Calculated properties

compound & symmetry & theory & result \\
\hline
Sr2Zn3O5 & Immm & rigid-ion Morse (force field) & shear modulus (Hill average) 57.80 GPa; Young's modulus (Hill average) 148.1 GPa; Poisson's ratio (Hill average) 0.281; longitudinal speed of sound in a polycrystal 5.690 km/s; transverse speed of sound in a polycrystal 3.140 km/s; elastic Debye temperature 445.5 K \\
Mg4Zr3TiO12 & P-1 & MACE-MPA-0 (machine-learned potential) & shear modulus (Hill average) 82.23 GPa; Young's modulus (Hill average) 211.6 GPa; highest zone-centre vibration of the computed cell 725.7 cm⁻¹; Poisson's ratio (Hill average) 0.287; longitudinal speed of sound in a polycrystal 7.876 km/s; transverse speed of sound in a polycrystal 4.305 km/s \\
AgZnAsO4 & I-4 & MACE-MPA-0+D3(BJ) (machine-learned potential) & shear modulus (Hill average) 17.69 GPa; Young's modulus (Hill average) 47.17 GPa; elastic constant C11 75.95 GPa; elastic constant C12 51.10 GPa; elastic constant C13 36.66 GPa; elastic constant C33 47.70 GPa \\
Zr2CoNi2PdGe3 & Amm2 & PET-OMat-S (machine-learned potential) & shear modulus (Hill average) 51.30 GPa; Young's modulus (Hill average) 138.3 GPa; highest zone-centre vibration of the computed cell 256.8 cm⁻¹; Poisson's ratio (Hill average) 0.348; longitudinal speed of sound in a polycrystal 5.126 km/s; transverse speed of sound in a polycrystal 2.474 km/s \\
SnPt3S8 & P-3m1 & PET-MAD-S 1.6+D3(BJ) (machine-learned potential) & shear modulus (Hill average) 32.28 GPa; Young's modulus (Hill average) 79.39 GPa; elastic constant C11 166.4 GPa; elastic constant C12 45.50 GPa; elastic constant C13 22.62 GPa; elastic constant C33 39.12 GPa \\
Sc4FeZn3 & P4/mmm & MACE-MPA-0 (machine-learned potential) & shear modulus (Hill average) 41.60 GPa; Young's modulus (Hill average) 104.6 GPa; elastic constant C11 117.9 GPa; elastic constant C12 43.86 GPa; elastic constant C13 56.02 GPa; elastic constant C33 100.1 GPa \\
Ti4Mo3 & R-3m & EAM (force field) & shear modulus (Hill average) 65.48 GPa; Young's modulus (Hill average) 171.4 GPa; elastic constant C11 255.1 GPa; elastic constant C12 105.0 GPa; elastic constant C13 87.19 GPa; elastic constant C33 272.9 GPa \\
MgHg2Se2S & P1 & PBEsol & shear modulus (Hill average) 14.50 GPa; Young's modulus (Hill average) 39.81 GPa; highest zone-centre vibration of the computed cell 330.8 cm⁻¹; energy of mixing from MgHg2S3 and MgHg2Se3 in the Cm structure -0.050 meV/atom; Poisson's ratio (Hill average) 0.373; longitudinal speed of sound in a polycrystal 3.348 km/s \\
TiMo2 & I4/mmm & MACE-MPA-0 (machine-learned potential) & shear modulus (Hill average) 76.71 GPa; Young's modulus (Hill average) 206.6 GPa; elastic constant C11 395.2 GPa; elastic constant C12 114.3 GPa; elastic constant C13 150.5 GPa; elastic constant C33 397.7 GPa \\
SrAgCrTe3 & P21/m & PBEsol & shear modulus (Hill average) 19.55 GPa; Young's modulus (Hill average) 50.84 GPa; largest spin moment on one atom 3.099 μB; Poisson's ratio (Hill average) 0.300; longitudinal speed of sound in a polycrystal 3.195 km/s; transverse speed of sound in a polycrystal 1.706 km/s \\
CaYTeSe & R3m & PET-OMAD-S (machine-learned potential) & shear modulus (Hill average) 31.11 GPa; Young's modulus (Hill average) 78.59 GPa; elastic constant C11 94.70 GPa; elastic constant C12 24.69 GPa; elastic constant C13 44.67 GPa; elastic constant C33 80.05 GPa \\
Au2Ag8InSn & P-1 & PET-MAD-S 1.6 (machine-learned potential) & shear modulus (Hill average) 18.98 GPa; Young's modulus (Hill average) 52.90 GPa; highest zone-centre vibration of the computed cell 144.9 cm⁻¹; energy of mixing from AuAg4In and AuAg4Sn in the C2/m structure -0.172 meV/atom; Poisson's ratio (Hill average) 0.393; longitudinal speed of sound in a polycrystal 3.097 km/s \\
Ca2PoTe & P4/mmm & PBEsol & shear modulus (Hill average) 23.54 GPa; Young's modulus (Hill average) 58.59 GPa; energy of mixing from CaPo and CaTe in the Fm-3m structure 5.317 meV/atom; Poisson's ratio (Hill average) 0.244; longitudinal speed of sound in a polycrystal 3.612 km/s; transverse speed of sound in a polycrystal 2.101 km/s \\
Hf3Cd2HgGa6 & C2/m & MACE-MPA-0 (machine-learned potential) & shear modulus (Hill average) 42.73 GPa; Young's modulus (Hill average) 111.8 GPa; highest zone-centre vibration of the computed cell 180.2 cm⁻¹; energy of mixing from HfHgGa2 and HfCdGa2 in the P4/mmm structure 0.521 meV/atom; Poisson's ratio (Hill average) 0.308; longitudinal speed of sound in a polycrystal 3.847 km/s \\
Ag2Cu7Al3 & Imm2 & PET-MAD-S 1.6 (machine-learned potential) & shear modulus (Hill average) 46.34 GPa; Young's modulus (Hill average) 123.7 GPa; Poisson's ratio (Hill average) 0.335; longitudinal speed of sound in a polycrystal 4.880 km/s; transverse speed of sound in a polycrystal 2.432 km/s; elastic Debye temperature 344.7 K \\
AlPSiS & P3m1 & PET-OMat-S+D3(BJ) (machine-learned potential) & shear modulus (Hill average) 28.52 GPa; Young's modulus (Hill average) 69.74 GPa; elastic constant C11 139.8 GPa; elastic constant C12 32.07 GPa; elastic constant C13 12.07 GPa; elastic constant C33 45.66 GPa \\